DFT results

compound; symmetry; case; functional; remark; result
single Ni atom adsorbed on Ta(110) at a biaxial strain of −3%; -; -; r²SCAN+rVV10; -; "adatom–Ta bond length (shortest) at the lowest-barrier diffusion transition state 2.37 Å; elevation above the unadsorbed surface's outermost atom at the activated state of the easiest hop 1.81 Å; Bader charge at the saddle point for the most favorable hop -0.59 e; size of the adatom's Hirshfeld spin moment at the activated state of the easiest hop 0.00 Bohr magnetons"
alpha-quartz silica; P3221; complex formed by a Na interstitial and Sn substituting for Si (Na_i–Sn_Si), charge state +1; r2SCAN; -; mean Bader charge per atom for 2 Si atoms lying 4.0 Å from the defect center 3.25 e
atomically adsorbed chlorine on Mo-covered Mo3Si(110) (Si-terminated, initial Mo coverage 17.7 per nm²); -; slab cell with a surface area of 1.35 nm²; r²SCAN+rVV10//rev-vdW-DF2; the same calculation in rev-vdW-DF2 missed its lab check on clean surfaces; "adsorbate binding energy (negative = attractive) -5.41 eV; ΔE_ads relative to the clean surface (positive = weaker adsorption) -2.06 eV"
diffusion of the pair of substitutional P and a vacancy on Ti sites along the (113) twin boundary in C54 TiSi2; -; axes ordered a < b < c; RPBE; "not checked against measurements; a path might leave an antisite behind; may depend on the cell's width; the defect's lowest form includes an antisite, and might come apart; a lower path may exist"; "lowest-direction migration energy relative to bulk 1.33 eV; migration barrier in the easiest direction minus the bulk's, plus the segregation energy -2.76 eV"
carbon interstitial (C_i) in the vicinity of the Al2O3–4H-SiC(0001) interface; -; 1.7 Å into amorphous Al2O3 from interface 2 (C face, (000-1), of 4H-SiC), bonded to 1 Al + 2 O at charge 0 and to 2 Al + 1 O at charge -4; HISS; "one site in one model; shallow levels aren't counted; includes a wider rearrangement of the stack; its rebonding leaves an atom further out short of a bond; involves a charge that breaks a bond of the interface's own; the defect moves or rebonds away from this site"; "q(E_F = E_VBM), 4H-SiC 0.00 e; stable charge state for E_F at the 4H-SiC conduction band minimum -4 e"
TaSi2 (tantalum disilicide); P6222; C40 structure, (0001)[01-10] shear, all other stress components relaxed; r2SCAN; -; "E_strain at shear strain γ = 1.4% 1.3 meV per atom; E_strain at shear strain γ = 3.5% 8.3 meV per atom; E_strain at shear strain γ = 7% 32.7 meV per atom; E_strain at shear strain γ = 10.5% 72.5 meV per atom; E_strain at shear strain γ = 14% 125.5 meV per atom; E_strain at shear strain γ = 17.5% 188.5 meV per atom"
Sc(Me-amd)Cp2 adsorbed on Al/Sc-terminated Al3Sc(111) precovered with 10.3 Sc per nm²; -; 2.03 nm² cell, Me-amd: N,N'-dimethylacetamidinate; RPBE//rev-vdW-DF2; "the same calculation in rev-vdW-DF2 missed its lab check on clean surfaces; the program warned about an electronic state; an adsorbate's ring lies on the surface, and has nearly left its metal; an adsorbed state may be short-lived; it may split as it lands; it binds differently on the clean surface"; ΔE_ads relative to the clean surface (positive = weaker adsorption) -1.42 eV
pristine (010) facet of β-phase Ga2O3; -; "surface O atom (bonded to 4 Ga; 1.6 Å below the adsorbate-free surface's top heavy atom) beside intact adsorbed MoF6, coverage 0.73 × 10¹⁴ cm⁻²"; r²SCAN+rVV10; "the surface is metastable, as it has a lower form; partly dissociated, with a bond stretched by over 18%; at best metastable, as a reacted form is lower; a bond of the surface opens"; "d_min(O–Ga) 1.88 Å; O-Ga bond length (max) 2.12 Å"
diamond cubic silicon; -; complex formed by a Ni interstitial and Zn on a lattice site (Ni_i–Zn_Si), charge -1, spin 1/2, about Cs symmetry, nucleus: Si with 1 Ni at 2.32 Å, 3 Si at 2.33 to 2.36 Å and 1 Zn at 2.52 Å, 2.32 Å from the atom with the most spin, mean of 2 alike; PBEsol on HSE06 geometries; the isotropic part lacks core polarization; "isotropic HFCC of ²⁹Si -28.1 MHz; ²⁹Si anisotropic HFCC A_aniso (A∥ = A_iso + 2A_aniso) -13.8 MHz"
InP (indium phosphide); F-43m; substitutional Si on the In site at a perfect screw dislocation, Burgers vector 1/2⟨110⟩, line along ⟨110⟩, core structure: glide set, reconstructed with a double period, one defect per 16.7 Å of line; HSE06 on r²SCAN geometries; the same calculation in r2SCAN missed its lab check in Si; "segregation energy to the dislocation with E_F at VBM + 0.55 eV, sign chosen so that positive means attraction 0.23 eV; segregation energy to the dislocation with E_F at VBM + 1.25 eV, sign chosen so that positive means attraction 0.38 eV"
wurtzite GaN; P63mc; As on N's site next to Mn on Ga's site, charge +1, spin 3/2, about Cs symmetry, nucleus: Ga with 4 N at 1.91 to 1.97 Å, 2.84 Å from the atom with the most spin, mean of 2 alike; PBEsol on HSE06 geometries; -; "C_Q(⁶⁹Ga) -14.8 MHz; atomic spin population (Voronoi partitioning) 0.008 electrons"
surface reaction RuH2(PF3)4_ads → RuH(PF3)4_ads + H_ads on RuAl(110), Al/Ru termination; -; -; harmonic transition-state theory on rev-vdW-DF2; "this method missed its lab check on barriers; a pose with a barely broken bond is lower; an earlier saddle may be higher; further bonds break past the saddle"; "decadic logarithm of the forward rate coefficient in s⁻¹ at 200 °C 13.0; decadic logarithm of the forward rate coefficient in s⁻¹ at 300 °C 13.1; decadic logarithm of the forward rate coefficient in s⁻¹ at 400 °C 13.1"
HfNF2(ads) on HfN(100) with Hf/N termination; -; -; r²SCAN+rVV10//rev-vdW-DF2; the same calculation in rev-vdW-DF2 missed its lab check; E_f (vs. Hf(s), HF(g), NH3(g), H2(g)) -5.81 eV
adsorbed N atom on Ti5Si3(0001) with mixed Si–Ti termination; -; least strongly bound atom of the N adlayer (10.4 nm⁻², 5 per cell), lowest-energy site, other adatoms remaining on the surface; rev-vdW-DF2; metastable, as a structure with one of the layer's atoms under the surface lies lower; "frequency ν of the softest of the three localized N modes with the host held fixed 428 cm-1; median of the three nitrogen vibration frequencies in the rigid-lattice approximation 601 cm-1; N vibrational frequency (highest of three modes, frozen lattice) 753 cm-1"
Ge–O bond scission in Ge(OH)3-OGe(OH)3, a molecular model of GeO2, via acidic hydrolysis with H3O⁺ in water; -; 1 M etchant, 4 more waters treated explicitly, associative channel; LC-ωPBE-D3(BJ)/SMD//B3LYP-D4; "this method missed its lab check; the change with temperature is unreliable; probably too high, as the hydronium must stay beside the bond"; "log₁₀(k_TST/s⁻¹) per bond (80 °C, [etchant] = 1 M) 3.4; log₁₀(k_TST/s⁻¹) per bond (160 °C, [etchant] = 1 M) 2.9"
P replacing Si at the NiSi2(111)/TiN(111) coincidence interface (Si-terminated NiSi2, N-terminated TiN); -; solute on the most compressed Si site, one per 0.88 nm², 7:12 cell match, 10.9° rotation, TiN strain -2.8% and -2.8%; r2SCAN; "not checked against measurements; an idealized interface, with no sites tried inside the TiN"; segregation energy E_seg (zero: solute substituting in bulk NiSi2, negative: bound) 0.83 eV
HfZrO4 (HZO); Pc; complex formed by an O self-interstitial and Si substituting for Hf (O_i–Si_Hf), polar orthorhombic phase, Hf and Zr in alternate (001) planes, charge -1, spin 1/2, about C1 symmetry, nucleus: O with 1 Si at 1.76 Å, 1 Hf at 2.18 Å and 1 Zr at 2.37 Å, 2.49 Å from the atom with the most spin; HSE06; this charge is never the stable one; "oxygen-17 hyperfine interaction tensor eigenvalue closest to zero -4.90 MHz; intermediate-magnitude principal value of the ¹⁷O hyperfine tensor -4.92 MHz; largest-magnitude principal value of the ¹⁷O hyperfine tensor -23.6 MHz; core correction A_1c to the ¹⁷O Fermi-contact hyperfine coupling 5.04 MHz"
Ir(111) with a (2×2) O adlayer at quarter-monolayer coverage in fcc hollows; -; "band of the bend of CH bonded to two C and Ru (mixed with the C-C stretch of CH bonded to two C and Ru; the highest in wavenumber of 6 such; 2 modes per cell) at the reacting site after the step RuCp2 → Ru(C5H5)* + C5H5*, 1.0 nm² per periodic cell"; PBEsol; "not checked against measurements; the product may have lower forms"; I_IR per cell (E ⊥ surface) 0.3 km/mol
zircon (ZrSiO4); -; complex formed by La substituting for Zr and La substituting for Zr (LaZr–LaZr), charge +2, spin 2, about C2 symmetry, nucleus: O with 1 Si at 1.66 Å, 1 Zr at 2.15 Å and 1 La at 2.73 Å, 5.14 Å from the atom with the most spin, mean of 2 alike; HSE06; the defect's images may have set the spin's place; "oxygen-17 hyperfine interaction tensor eigenvalue closest to zero 4.01 MHz; intermediate-magnitude principal value of the ¹⁷O hyperfine tensor 4.42 MHz; largest-magnitude principal value of the ¹⁷O hyperfine tensor -56.5 MHz; core correction A_1c to the ¹⁷O Fermi-contact hyperfine coupling 17.1 MHz"
AlH(CH3)2Cl(a) → AlH(CH3)Cl(a) + CH3(a) at the Al-terminated Ni2Al3(10-11) surface; -; -; RPBE//rev-vdW-DF2; -; activation barrier relative to the adsorbed reactant 0.45 eV
RuSi (ruthenium monosilicide); Pm-3m; Ir substituting for Si (IrSi); r2SCAN; not checked against measurements; heat of solution of iridium (references: bulk Ir and bulk Si) 2.90 eV
zinc-blende silicon carbide; -; Co substituting for Si (CoSi), 3C polytype, charge 0, spin 1/2, about Cs symmetry, nucleus: C with 3 Si at 1.85 to 1.86 Å and 1 Co at 1.94 Å, 1.94 Å from the atom with the most spin; r²SCAN on HSE06 geometries; -; atomic spin population (Voronoi partitioning) 0.130 electrons
Li and Ga co-doped wurtzite ZnO (16.7% and 16.7% of cation sites, respectively); -; relaxed lattice parameters and positions (zero stress), one Zn32Li8Ga8O48 SQS, no configurational averaging; r²SCAN+rVV10; -; "ECN(O) 3.8; average length of bonds to O 1.937 Å"
antipolar orthorhombic (Pbca) HfO2 with La on 6.25% of the cation sites and compensating vacancies on 1.56% of the O sites; -; clamped to the polar phase's (001) plane at +1% biaxial strain, in its own lowest orientation, one quasi-random Hf30La2O63 cell; HSE06 on r²SCAN+rVV10 geometries; not checked against measurements; computed band gap (counting any defect levels) 5.23 eV
gallium zinc oxide (amorphous, 1 Ga per 2 Zn); -; O atom (neighbours Ga at 1.84 Å (which has 4 O), Ga at 1.88 Å (4 O), Ga at 1.96 Å (5 O)), quenched, defect-free, sample ID 5, 1 eV broadening applied, energy calibrant: measured ZnO peak; r²SCAN with a full core hole; "not checked against measurements; a learned potential made the glass"; "σ_peak (O K-edge absorption, 1st of 2 peaks) 1.38 Mb; oxygen K-edge photoabsorption cross section at peak 2 of 2 0.97 Mb"
(0001) surface of β-Si3N4 with 6.0 NH2 nm⁻² and 6.0 NH nm⁻²; -; "etch step (*N)SiF3 + HF(g) + H2O(g) → *NH + H2O(g) + SiF4(g) (HF breaking the last Si-N back bond, with H2O as the proton's relay; once the site has reacted with 2 HF; the site also has a dative bond), 1.50 nm² slab cell"; HSE06-D3(BJ)//r²SCAN+rVV10; "r2SCAN+rVV10 missed its lab check on barriers; the reference surface relaxed to a lower form"; "barrier height measured from the adsorbed state 1.44 eV; E_TS − E_separated reactants 0.09 eV; reverse barrier from the adsorbed products 1.93 eV; largest cumulative energy rise from any state to a later one on the reaction and desorption pathway 1.44 eV"
amorphous InGaZnO4; -; "Zn atom (neighbours O at 1.86, 1.97 and 2.12 Å; H at 1.78 Å; nearest metal In at 3.02 Å; 1.78 Å from the defect) at an O vacancy holding one H (charge 0; as H on metal; the missing O was bonded to 1 In, 1 Ga and 2 Zn; nearest metals Ga at 2.0 Å, Zn at 2.2 Å, In at 2.3 Å, Zn at 2.4 Å and In at 3.5 Å)"; LAK on r²SCAN geometries; "not checked against measurements; a learned potential made the glass; it may ionize in a larger cell; the isotropic part lacks core polarization; this form is never the stable one in HSE06"; "isotropic ⁶⁷Zn hyperfine coupling constant 14.1 MHz; zinc-67 principal hyperfine parameter A of smallest magnitude 12.4 MHz; intermediate-magnitude ⁶⁷Zn A-tensor principal component 12.9 MHz; principal ⁶⁷Zn hyperfine coupling constant of largest magnitude 16.9 MHz"
amorphous oxide with a metal composition of In:Ga:Zn = 3:2:1; -; "O atom (bonded to 3 In; 2.06 Å from the defect) at interstitial H (charge -1; as a hydroxyl; nearest metals Ga at 2.3 Å, Ga at 2.6 Å, Zn at 2.6 Å, Ga at 2.7 Å and In at 2.9 Å)"; LAK on r²SCAN geometries; "such values missed their lab check; a learned potential made the glass; it may ionize in a larger cell; metals trap two of the electrons, and in HSE06 such forms are almost never as stable as charge +1"; ¹⁷O quadrupole coupling C_Q (eQV_zz/h) 4.18 MHz
the reaction Ru(cymene)(chd)* + O* → Ru(cyclo[C(C(CH3)2)CHCHC(CH3)CHCH])(chd)* + OH* on Ru(0001) precovered with 5.0 O per nm²; -; 1.59 nm² cell, chd: 1,3-cyclohexadiene, cymene: p-cymene; harmonic transition-state theory on r²SCAN+rVV10//rev-vdW-DF2; "the same calculation in rev-vdW-DF2 missed its lab check on clean surfaces' barriers; may be too fast, as any rise to the separated fragments isn't counted"; "log10 of the forward reaction rate per site in s⁻¹ at unit coverages and 200 °C -3.1; log10 of the forward reaction rate per site in s⁻¹ at unit coverages and 300 °C -0.2; log10 of the forward reaction rate per site in s⁻¹ at unit coverages and 400 °C 1.8"
Bi at the Σ13 (431)[-111] symmetric tilt grain boundary in fcc Cu; -; areal solute density 1/0.98 nm⁻²; r2SCAN; not checked against measurements; E(solute at its as-cleaved free-surface site) − E(solute on a substitutional site in bulk Cu) -2.63 eV
monoclinic hafnium oxide; -; complex formed by S substituting for O and La substituting for Hf (SO–LaHf), charge -1, on the O site with 3 Hf at 2.04 to 2.14 Å, atom: O with 2 Hf at 1.97 to 2.09 Å and 1 La at 2.25 Å, 2.2 Å from the defect; r2SCAN; -; "ground-state partial charge on oxygen from Bader analysis -1.29 e; change in O Bader charge relative to the perfect crystal 0.00 e"
Au (gold); Fm-3m; Re–vacancy pair (VAu–ReAu), at the global minimum of its migration energy profile; r2SCAN; the same calculation in PBEsol missed its lab check; "P_min, lowest principal value of the elastic dipole tensor P_ij (P > 0 for expansion) -9.5 eV; intermediate eigenvalue of the elastic dipole tensor (positive for lattice expansion) -8.8 eV; elastic dipole tensor, max. principal value (> 0 for expansion) -8.8 eV"